The germanium-hydrogen pair (Ge_Si–H_i) in beta-Si3N4 in P6_3/m, no. 176 (charge +1, C1 symmetry) was studied in PBEsol at r2SCAN's lattice, where its bond length r(H–N) in the defect centre equals 1.106 Å and its H...N separation between the hydrogen of the defect and the closest acceptor it points towards equals 1.575 Å.

The fluorine-hydrogen pair (F_i–H_i) in wurtzite GaN (charge 0, Cs symmetry) was studied in HSE06 at r2SCAN's lattice, where its bond length r(H–N) in the defect centre equals 1.004 Å, its H...F separation between the hydrogen of the defect and the closest acceptor it points towards equals 1.884 Å and its bond length r(F–H) in the defect centre equals 1.884 Å.